DFT results

* wet-etch step in which aqueous Cl⁻ breaks the Ti-O bond of the TiO2 cluster model Ti(OH)3-OTi(OH)3, plus 3 explicit H2O, etchant conc. 1 M, route beginning with attachment of the incoming group to the metal: PBE0-D3(BJ)/SMD//B3LYP-D4 (remark: this method missed its lab check; the metal has fewer neighbors than in many solids, so may react far more easily than its film; the metal may hold too few waters; ωB97M-V's barriers on metals are below measured ones; forms with a further bridge, which can be much lower, were left out) Gibbs free energy barrier at 25 °C (largest rise from the reactants or any preceding minimum) 74.4 kJ mol⁻¹, log10 of the per-bond transition state theory rate in s⁻¹ at 25 °C in 1 M etchant -0.2
* aqueous Si-O hydrolysis of the Si(OH)2-O bond in the ring cluster Si(OH)2O(SiH2O)3 (model of SiO2), NH3-assisted, 3 added explicit waters, c(etchant) = 1 mol/L, along the associative path: ωB97M-V/C-PCM//B3LYP-D4 (remark: this method missed its lab check) Gibbs free energy barrier at 25 °C (largest rise from the reactants or any preceding minimum) 68.4 kJ mol⁻¹, log10 of the per-bond transition state theory rate in s⁻¹ at 25 °C in 1 M etchant 0.8
* two-HF cleavage of the Si–C bond of Si(OH)2F–CH2SiH3 in aqueous solution, a cluster model of either SiC or SiCO, 3 additional explicit water molecules, 1 M preassociated etchant, alternative associative pathway, not the lowest path found: ωB97M-V/C-PCM//B3LYP-D4 (remark: this method missed its lab check) Gibbs free energy barrier at 25 °C (largest rise from the reactants or any preceding minimum) 165.2 kJ mol⁻¹
* aqueous-phase oxidation by H2O2 of the Si-H bond in silicon modeled as a SiH(SiH3)2-H cluster, 4 additional H2O treated explicitly, etchant at 1 mol dm⁻³, oxidation in one elementary step as an alternative to the lowest route found: PBE0-D3(BJ)/SMD//B3LYP-D4 (remark: this method missed its lab check) Gibbs free energy barrier at 25 °C (largest rise from the reactants or any preceding minimum) 142.0 kJ mol⁻¹
* water attack on the SiN_x model cluster SiF3-N(SiH3)2 in the aqueous phase with rupture of the Si–N bond, extra explicit H2O: 2, medium: pure water, mechanism: associative: r2SCAN-D4/SMD//B3LYP-D4 (remark: this method missed its lab check; ωB97M-V's Si-N barriers are far below those from measured etch rates) Gibbs free energy barrier at 25 °C (largest rise from the reactants or any preceding minimum) 36.7 kJ mol⁻¹, log10 of the reaction rate per bond in 1/s from the Eyring equation for pure water at 25 °C 6.4
* Si–N bond rupture upon H3PO4 attack on the silicon nitride model compound SiF3-NHSi(NH2)3 in aqueous media, 1 M etchant, 3 more waters treated explicitly, associative channel, distinct from the lowest-lying path found: r2SCAN-D4/SMD//B3LYP-D4 (remark: this method missed its lab check; ωB97M-V's Si-N barriers are far below those from measured etch rates) Gibbs free energy barrier at 25 °C (largest rise from the reactants or any preceding minimum) 42.9 kJ mol⁻¹
* HF2⁻-induced splitting of the Si–N bond of the water-solvated silicon nitride cluster Si(NH2)2(OH)-NHSiH3, 1 further explicit water, [etchant] = 1 M, associative path, not the lowest found: ωB97M-V/SMD//B3LYP-D4 (remark: this method missed its lab check; with so few waters the barrier may be far off; ωB97M-V's Si-N barriers are far below those from measured etch rates) Gibbs free energy barrier at 25 °C (largest rise from the reactants or any preceding minimum) 72.9 kJ mol⁻¹
* acid hydrolysis of the Si-O bond in Si(OH)3-OH by aqueous H3O⁺, 1 M etchant, 6 more waters treated explicitly, associative channel, distinct from the lowest-lying path found: ωB97M-V/SMD//B3LYP-D4 (remark: this method missed its lab check; probably too high, as the hydronium must stay beside the bond) Gibbs free energy barrier at 25 °C (largest rise from the reactants or any preceding minimum) 63.9 kJ mol⁻¹